Y3Sc4N7 in R-3m; LDA; calculated ε(lowest unoccupied) − ε(highest occupied) 0.000 eV
As4 Ga6 In1 P3 in Cm, tin at the gallium position (Sn$_\text{Ga}$) (site 1 of 6), 1/18 substitution; r²SCAN; calculated ε(lowest unoccupied) − ε(highest occupied) 0.000 eV
Ag1 In5 S4 Se4 in P$\bar{4}$2m, arsenic at the selenium position (As$_\text{Se}$), 1/8 substitution; r²SCAN; calculated ε(lowest unoccupied) − ε(highest occupied) 0.000 eV
Cd3 Hg2 Se2 Te3 in Cm, zinc at the cadmium position (Zn$_\text{Cd}$) (next to 4 Te), 1/9 substitution; PBEsol; calculated ε(lowest unoccupied) − ε(highest occupied) 0.000 eV
Al5 In2 P4 Sb3 in Cm, tin at the indium position (Sn$_\text{In}$) (next to 4 P), 10% Sn-doped; PBEsol; calculated ε(lowest unoccupied) − ε(highest occupied) 0.033 eV
As2 In5 N1 P2 in Cm, neutral arsenic antisite on the phosphorus site (As$_\text{P}$) (site 2 of 2), 30-atom simulation cell; PBEsol; calculated ε(lowest unoccupied) − ε(highest occupied) 0.000 eV
N8 Pb1 Y7 in P4/mmm, far configuration; MS0; calculated ε(lowest unoccupied) − ε(highest occupied) 0.000 eV
VCl$_{3}$ (vanadium(III) chloride) in P$\bar{3}$1m, neutral vanadium vacancy (Vac$_\text{V}$), 24-atom simulation cell; HSE06+D3(BJ); calculated ε(lowest unoccupied) − ε(highest occupied) 1.707 eV; net spin magnetisation per cell 7 μB; largest on-site spin moment 1.902 μB
zinc-blende cadmium sulphide in F$\bar{4}$3m, iron at the cadmium position (Fe$_\text{Cd}$), 1/16 substitution; B3PW91; calculated ε(lowest unoccupied) − ε(highest occupied) 1.344 eV; net spin magnetisation per cell 4 μB; largest on-site spin moment 3.508 μB
stannite-type Cu$_{2}$ZnSiTe$_{4}$, bismuth at the tellurium position (Bi$_\text{Te}$), 1/16 substitution; PBEsol; calculated ε(lowest unoccupied) − ε(highest occupied) 0.000 eV
Tl2HgSnSe4 in I-42m, Te substituting for Se, 25% Te; WC; calculated ε(lowest unoccupied) − ε(highest occupied) 0.000 eV
Sb1 Sc1 Se1 Te2 in P1, neutral scandium vacancy (V$_\text{Sc}$) (site 3 of 3), 30-atom simulation cell; HSE06+D3(BJ); calculated ε(lowest unoccupied) − ε(highest occupied) 0.000 eV
zinc-blende mercuric selenide in F$\bar{4}$3m, zirconium at the mercury position (Zr$_\text{Hg}$), 1/16 substitution; HSE06; calculated ε(lowest unoccupied) − ε(highest occupied) 0.000 eV
CdO in P63mc, neutral H interstitial, 32-atom cell; r2SCAN+D3(BJ); calculated ε(lowest unoccupied) − ε(highest occupied) 0.000 eV
Fe1 P4 Ru1 in P2/m, neutral iron vacancy (V$_\text{Fe}$), 24-atom simulation cell; HSE06; calculated ε(lowest unoccupied) − ε(highest occupied) 0.169 eV
La$_{2}$Zr$_{2}$O$_{7}$ (lanthanum zirconate) in Fd$\bar{3}$m, gold at the zirconium position (Au$_\text{Zr}$), 1/8 substitution; DD-r2SCANH; calculated ε(lowest unoccupied) − ε(highest occupied) 2.525 eV; net spin magnetisation per cell 1 μB; largest on-site spin moment 0.388 μB
As1 Ga6 In1 Sb6 in P1; HSE06; calculated ε(lowest unoccupied) − ε(highest occupied) 0.019 eV
Al1 As2 In3 Sb2 in P1, neutral indium vacancy (V$_\text{In}$) (site 1 of 3), 32-atom simulation cell; r2SCAN+D4; calculated ε(lowest unoccupied) − ε(highest occupied) 0.000 eV
Cd2 Se1 Te3 Zn2 in P$\bar{4}$m2, bismuth at the tellurium position (Bi$_\text{Te}$) (next to 4 Cd), 1/12 substitution; PBEsol; calculated ε(lowest unoccupied) − ε(highest occupied) 0.000 eV
CaTa$_{2}$O$_{6}$ (calcium metatantalate) in C2/m, neutral calcium vacancy (V$_\text{Ca}$), 36-atom simulation cell; HISS; calculated ε(lowest unoccupied) − ε(highest occupied) 3.157 eV; net spin magnetisation per cell 2 μB; largest on-site spin moment 0.658 μB
Cd2 Mg2 S3 Te1 in P3m1, antimony at the tellurium position (Sb$_\text{Te}$), 1/4 substitution; vdW-DF-cx (remark: doubtful: the moment doesn't fit the electron count, so bands are partly filled on this k-mesh); calculated ε(lowest unoccupied) − ε(highest occupied) 0.000 eV
Ge1 Si1 in Imm2, sulfur at the germanium position (S$_\text{Ge}$) (next to 4 Si), 1/16 substitution; GFN1-xTB (tight binding); calculated ε(lowest unoccupied) − ε(highest occupied) 0.000 eV
Pb5 Se7 Sn2 in C2/m, phosphorus at the selenium position (P$_\text{Se}$) (site 4 of 4), 1/14 substitution; PBEsol; calculated ε(lowest unoccupied) − ε(highest occupied) 0.000 eV
HfZrS3Te in P2/m; HSE06+D3(BJ); calculated ε(lowest unoccupied) − ε(highest occupied) 0.095 eV
In4Al2NP5 in Pm, neutral Al-on-P antisite (site 1 of 5), 24-atom cell; r²SCAN; calculated ε(lowest unoccupied) − ε(highest occupied) 0.000 eV
stannite-type Cu$_{2}$HgSiTe$_{4}$, tin at the copper position (Sn$_\text{Cu}$), 1/8 substitution; PBEsol; calculated ε(lowest unoccupied) − ε(highest occupied) 0.000 eV
MgScNO in P4/mmm, neutral O vacancy, 32-atom cell; r2SCANh; calculated ε(lowest unoccupied) − ε(highest occupied) 0.939 eV
As2 In3 Sb1 in Pmm2, selenium at the arsenic position (Se$_\text{As}$) (site 2 of 3), 25% Se-doped; AM05; calculated ε(lowest unoccupied) − ε(highest occupied) 0.000 eV
Pb4 S7 Sn3 in R3m, bismuth at the lead position (Bi$_\text{Pb}$) (site 2 of 4), 6.25% Bi-doped; HSE06; calculated ε(lowest unoccupied) − ε(highest occupied) 0.000 eV
W2Mo2S5Te3 in P3m1, Sc substituting for W (next to 6 S), 1 in 6; HSE06; calculated ε(lowest unoccupied) − ε(highest occupied) 0.000 eV
As6 In7 N1 in R3m; r2SCAN+D3(BJ); calculated ε(lowest unoccupied) − ε(highest occupied) 0.000 eV
Al3 In1 N3 P1 in Pm, antimony at the phosphorus position (Sb$_\text{P}$), 1/4 substitution; HSE06 (remark: doubtful: the k-points may have missed a band edge, or a crossing of bands); calculated ε(lowest unoccupied) − ε(highest occupied) 0.113 eV